DFT results

At the PBEsol level, Li2NaTaS4 in P-42m (+3% biaxial strain in the (001) plane) shows a V/N of 33.0 Å3/atom.